Simulation summary

Within r2SCAN meta-GGA, Au6 La1 Si2 (P4/mmm) is found to have a shear modulus of 23.4 GPa, a Young's modulus of 66.0 GPa, a Poisson ratio of 0.41, a density of 13.5 g/cm³, a hydrostatic bulk modulus of 117 GPa and a universal anisotropy index of 3.0.
spinel Li2NiGe3O8 was studied in r²SCAN+U, where its shear modulus equals 86.9 GPa, its Young's modulus equals 218 GPa, its Poisson ratio equals 0.25, its density equals 5.06 g/cm³, its hydrostatic bulk modulus equals 148 GPa and its universal anisotropy index equals 0.54.
La2 Ni1 Rh3 (R-3m) was studied in r2SCAN meta-GGA, where its shear modulus equals 39.8 GPa, its Young's modulus equals 109 GPa, its Poisson ratio equals 0.37, its density equals 9.91 g/cm³, its hydrostatic bulk modulus equals 137 GPa and its universal anisotropy index equals 0.75.
Mg1 O4 V2 (P1) was studied in r²SCAN+U, where its shear modulus equals 70.8 GPa, its Young's modulus equals 188 GPa, its Poisson ratio equals 0.32, its density equals 4.22 g/cm³, its hydrostatic bulk modulus equals 178 GPa and its universal anisotropy index equals 0.45. When Mg1 O4 V2 (spinel, Fd-3m) is measured, the density is 4.246 g/cm³ (X-ray density).
Within r2SCAN meta-GGA, C2 Si1 Ta3 (P63/mmc) is found to have a shear modulus of 102 GPa, a Young's modulus of 271 GPa, a Poisson ratio of 0.33, a density of 12.9 g/cm³, a hydrostatic bulk modulus of 265 GPa and a universal anisotropy index of 1.6.
ordered Cd0.5Zn0.5Te (I-42d) was studied in r²SCAN+rVV10, where its shear modulus equals 18.5 GPa, its Young's modulus equals 49.2 GPa, its Poisson ratio equals 0.33, its density equals 5.77 g/cm³, its hydrostatic bulk modulus equals 47.2 GPa and its universal anisotropy index equals 0.82.
Sc2MgRh4Al (P4/mmm) was studied in r2SCAN meta-GGA, where its shear modulus equals 76.7 GPa, its Young's modulus equals 198 GPa, its Poisson ratio equals 0.29, its density equals 7.55 g/cm³, its hydrostatic bulk modulus equals 158 GPa and its universal anisotropy index equals 0.02.
In2 Mg6 Rh1 (P-62m) was studied in r2SCAN meta-GGA, where its shear modulus equals 30.5 GPa, its Young's modulus equals 76.7 GPa, its Poisson ratio equals 0.26, its density equals 4.27 g/cm³, its hydrostatic bulk modulus equals 52.7 GPa and its universal anisotropy index equals 0.11.
C16H10AgClN4O6 (P-1) was studied in r²SCAN+rVV10, where its shear modulus equals 6.3 GPa, its Young's modulus equals 17.1 GPa, its Poisson ratio equals 0.36, its density equals 2.00 g/cm³, its hydrostatic bulk modulus equals 16.2 GPa and its universal anisotropy index equals 7.5.
Nb1 O4 Sb1 (Pnna) was studied in r2SCAN meta-GGA, where its shear modulus equals 33.3 GPa, its Young's modulus equals 88.6 GPa, its Poisson ratio equals 0.33, its density equals 5.58 g/cm³, its hydrostatic bulk modulus equals 85.0 GPa and its universal anisotropy index equals 3.3. When Nb1 O4 Sb1 (stibiocolumbite, Pna21) is measured, the density is 5.68 g/cm³.
Al2 Au2 Ba1 (C2/c) was studied in r2SCAN meta-GGA, where its shear modulus equals 21.7 GPa, its Young's modulus equals 58.7 GPa, its Poisson ratio equals 0.35, its density equals 7.83 g/cm³, its hydrostatic bulk modulus equals 65.7 GPa and its universal anisotropy index equals 1.4.
Within r2SCAN meta-GGA, Mo1 Nb3 W1 (C2/m) is found to have a shear modulus of 65.3 GPa, a Young's modulus of 178 GPa, a Poisson ratio of 0.36, a density of 10.9 g/cm³, a hydrostatic bulk modulus of 219 GPa and a universal anisotropy index of 1.2.
Within r²SCAN+rVV10, C16H16N2O10Zn (P1) is found to have a shear modulus of 8.9 GPa, a Young's modulus of 23.9 GPa, a Poisson ratio of 0.35, a density of 1.87 g/cm³, a hydrostatic bulk modulus of 21.2 GPa and a universal anisotropy index of 4.0.
Al1 Ge3 La9 S21 (R3) was studied in r2SCAN meta-GGA, where its shear modulus equals 30.7 GPa, its Young's modulus equals 79.4 GPa, its Poisson ratio equals 0.29, its density equals 4.42 g/cm³, its hydrostatic bulk modulus equals 63.1 GPa and its universal anisotropy index equals 0.21.
Within r²SCAN+rVV10, wurtz-kesterite Ag2CdSnS4 is found to have a shear modulus of 12.6 GPa, a Young's modulus of 35.3 GPa, a Poisson ratio of 0.40, a density of 4.93 g/cm³, a hydrostatic bulk modulus of 59.0 GPa and a universal anisotropy index of 0.31. As measured, Ag2CdSnS4 (orthorhombic, Cmc21) has a density of 4.9521 g/cm³ (X-ray density).
Within r2SCAN meta-GGA, Hf1 Ni1 Zr1 (Fmmm) is found to have a shear modulus of 27.7 GPa, a Young's modulus of 77.6 GPa, a Poisson ratio of 0.40, a density of 10.1 g/cm³, a hydrostatic bulk modulus of 131 GPa and a universal anisotropy index of 1.6.
C2 Mo2 Ti1 (C2/c) was studied in r2SCAN meta-GGA, where its shear modulus equals 153 GPa, its Young's modulus equals 380 GPa, its Poisson ratio equals 0.24, its density equals 7.49 g/cm³, its hydrostatic bulk modulus equals 242 GPa and its universal anisotropy index equals 0.30.
F6 Fe1 Sc1 (R-3) was studied in r²SCAN+U, where its shear modulus equals 29.7 GPa, its Young's modulus equals 55.2 GPa, its Poisson ratio equals -0.07, its density equals 3.18 g/cm³, its hydrostatic bulk modulus equals 11.1 GPa and its universal anisotropy index equals 4.5.
Within r2SCAN meta-GGA, Al1 La2 Pd3 Zn4 (P-4m2) is found to have a shear modulus of 19.3 GPa, a Young's modulus of 54.0 GPa, a Poisson ratio of 0.40, a density of 7.57 g/cm³, a hydrostatic bulk modulus of 91.3 GPa and a universal anisotropy index of 0.87.
Within r2SCAN meta-GGA, BaPdCuAl5 (Imm2) is found to have a shear modulus of 53.8 GPa, a Young's modulus of 131 GPa, a Poisson ratio of 0.21, a density of 4.76 g/cm³, a hydrostatic bulk modulus of 74.9 GPa and a universal anisotropy index of 0.14.
Au4 Ba1 In2 Mg1 (R-3m) was studied in r2SCAN meta-GGA, where its shear modulus equals 19.3 GPa, its Young's modulus equals 52.5 GPa, its Poisson ratio equals 0.36, its density equals 10.5 g/cm³, its hydrostatic bulk modulus equals 59.9 GPa and its universal anisotropy index equals 1.4.
bayerite Al(OH)3 (P21/c) was studied in r²SCAN+rVV10, where its shear modulus equals 27.0 GPa, its Young's modulus equals 71.0 GPa, its Poisson ratio equals 0.31, its density equals 2.59 g/cm³, its hydrostatic bulk modulus equals 59.7 GPa and its universal anisotropy index equals 11. As measured, Al(OH)3 (gibbsite, P21/c) has a density of 2.4 g/cm³ (average for mineral). As measured, Al(OH)3 (phase not stated) has a bulk modulus of 49 GPa.
Within r2SCAN meta-GGA, Hg1 K1 (P-1) is found to have a shear modulus of 4.7 GPa, a Young's modulus of 12.4 GPa, a Poisson ratio of 0.31, a density of 5.32 g/cm³, a hydrostatic bulk modulus of 10.8 GPa and a universal anisotropy index of 2.2. Experimentally, it has a density of 5.41 g/cm³ (Hg1 K1 type, triclinic, X-ray density, calculated from measured cell).
Ba4 Fe2 O10 Pt1 (Cmce) was studied in r²SCAN+U, where its shear modulus equals 43.4 GPa, its Young's modulus equals 114 GPa, its Poisson ratio equals 0.31, its density equals 6.77 g/cm³, its hydrostatic bulk modulus equals 102 GPa and its universal anisotropy index equals 0.33.